Within WC, full-Heusler TaFe2Al is found to have a volume per atom of 12.6 A^3/atom.
trigonal Ag2AuSn2 (P3m1) was studied in SOGGA, where its volume per atom equals 21.0 A^3/atom.
monoclinic SrBi5 (C2/m) was studied in PBEsol, where its volume per atom equals 32.1 A^3/atom.
Within PBEsol, tetragonal MnCuPt8 (P4/m) (remark: not the ground state) is found to have a volume per atom of 14.5 A^3/atom.